Simulation summary

Compound	System	Functional	Remark	Result
F adatom on MnP-type RhSi(010), one per surface cell	142 Å² surface supercell	r2SCAN	-	d_Si-F (mean, added atom–substrate bonds) 1.61 Å
CaF2-type CoSi$_{2}$(110) with a single adsorbed F atom per supercell	120 Å² surface supercell	r2SCAN	the bare face reconstructs in this cell	d_Si-F (mean, added atom–substrate bonds) 1.62 Å
Pnma Rh2Si(010) with one adsorbed F atom per cell	80 Å² surface supercell	r2SCAN	-	d_Si-F (mean, added atom–substrate bonds) 1.66 Å
C54 TiSi2(001) with 8.3 F atoms per nm², deposited at random and annealed	mean of 2 samples, 157 Å² surface cell, with a the shortest axis and c the longest	r2SCAN	the bare face reconstructs in this cell	d_Si-F (mean, added atom–substrate bonds) 1.66 Å; d_Ti-F (mean, added atom–substrate bonds) 1.92 Å